First-principles data

compound  symmetry  system  functional  remark  net spin magnetization integrated over the cell [Bohr magnetons]  maximum local spin moment [Bohr magnetons]
Al6PAs3Sb2  Pmm2  neutral As vacancy (site 2 of 3), 24-atom cell  hybrid DFT (HSE06)  doubtful  0.000  0.000
Li$_2$Zn$_2$PAs  #160  neutral lithium-on-zinc antisite defect (10-fold site), +1.2% biaxial strain in the (0001) plane (cubic {111}), 24-atom supercell  DFT (PBE)  doubtful  0.250  0.018
Cd$_3$Zn$_2$S$_4$Te  #8  manganese on the zinc site (next to 1 S and 3 Te), on 1 of 6 sublattice sites  DFT (PBE)  doubtful: the moment doesn't fit the electron count, so bands are partly filled on this k-mesh  4.875  4.463
CrAsBr  #160  silicon on the arsenic site (site 2 of 2), dopant: Si, 25%  DFT (PBEsol)  -  8.986  2.375
disodium peroxide  #189  neutral sodium vacancy (site 2 of 2), 36 atoms per supercell  DFT (r2SCAN)  -  1  0.126
CdZn$_3$S$_4$  #156  antimony on the cadmium site, on 1 of 4 sublattice sites  r²SCAN+D3(BJ)  -  1  0.205
BiSbTe3  -  neutral Sb vacancy in a sheet, 20-atom cell  DFT (LDA)  doubtful: the cell, or its vacuum, may be too small for this result  0.023  0.004
InGaS$_2$  #187  neutral hydrogen interstitial, 32 atoms per supercell  PBE+D3(BJ)  doubtful: the moment doesn't fit the electron count, so bands are partly filled on this k-mesh  0.553  0.020